Task: estimate the GW (G0W0@r2SCAN) result for CdSe in No. 160.
Answer: computed minimum direct band gap 1.414 eV
When CdSe (P63mc) is measured, the band gap is 1.7 eV (bulk).

Q: What does PBEsol give for VSi₄C₅ in No. 156?
A: The polycrystalline shear wave velocity is 6.136 km/s and the Θ_D (elastic) is 924.6 K.

Q: What does r2SCAN+SOC give for Ag2Ge4Sb5As in Cm?
A: The mean atomic volume is 28.9 Å³/atom.

Q: What does PET-OMAD-S (machine-learned potential) give for PbCd2Se3 in P3m1 (remark: without LO-TO splitting)?
A: The ω_max(Γ) is 191 cm⁻¹.